Computed values

## amorphous InGaZnO4 (cooled at 3 K/ps), O atom (of a hydroxyl; neighbours Zn at 1.96 Å (which has 4 O), Zn at 2.01 Å (5 O); H at 0.968 Å; 0.97 Å from the defect) at an O vacancy holding two H (charge +2; as one H on metal and a hydroxyl; the missing O was bonded to 1 In, 1 Ga and 1 Zn; nearest metals In at 2.0 Å, Ga at 2.0 Å, Zn at 2.5 Å, Zn at 2.9 Å and Ga at 2.9 Å)
HSE06 ΔSCF on r²SCAN geometries results
remark: a learned potential made the glass; without the cell's charged background, about 0.2 eV higher per unit of positive charge
ΔBE(O 1s) relative to the O mean in the defect-free film: 1.12 eV